| formula | system | functional | remark | binding energy of occupied level 25, counted from the highest, with levels of like energy grouped [eV] |
|---|---|---|---|---|
| gaseous Hf(MeCp)2Me(OMe) | name: methoxo(methyl)bis(methylcyclopentadienyl)hafnium | G0W0@ωB97X-D3(BJ)//ωB97X-D3(BJ) | not checked against measurements | 39.1 |